formula, symmetry, case, functional, result
LiAg2Al, Fm-3m, "neutral Al vacancy, 32-atom cell", DFT-r2SCAN, mean outward shift of the defect site's first shell of neighbours -0.047 Å; largest shift of a host atom 0.047 Å
orthorhombic W₃Si₄Ge₂, Fmm2, -, DFT-PBE, mean distance from Ge to its 10 nearest neighbours 2.679 Å
monoclinic Ni₃Pt₂PdCo₃Fe₃, Pm, -, EAM (force field), bulk modulus 174 GPa
orthorhombic zirconium ruthenium phosphide, -, -, PET-OMat-S (machine-learned potential), volume 15.4 Å³/atom
monoclinic Al₂In₂N₃As, Cm, "(010) surface, 7.0 Å thin film", DFT (LDA), calculated smallest direct gap 0.907 eV
InAl4As4Sb, Imm2, "Ga substituting for Al (site 2 of 4), 1 in 12", HSE06@PBE, calculated widest gap near the Fermi level 1.558 eV; calculated gap between filled and empty levels 1.558 eV
trigonal ordered PtTe₁.₂₅S₀.₇₅, P3m1, -, rVV10, volume 23.7 Å³/atom
TaMnSi4, C2/m, "(100) surface, 7.8 Å film", DFT-PBE, net moment 0.21 μB/atom